Within HSE06 hybrid DFT, N on O's site next to interstitial H in HfO2 in Pca21 (charge +1, spin 1/2, on the O site with 3 Hf at a mean 2.10 Å, about C1 symmetry, nucleus: Hf with 6 O at 2.02 to 2.21 Å and 1 N at 2.49 Å, 2.49 Å from the atom with the most spin) (remark: this charge is never the stable one; the electron may be partly the host's own; the isotropic part lacks core polarization) is found to have a Hf-177 isotropic HFCC of 10.4 MHz and an axial part (A∥ − A_iso)/2 of the ¹⁷⁷Hf hyperfine tensor of 7.50 MHz.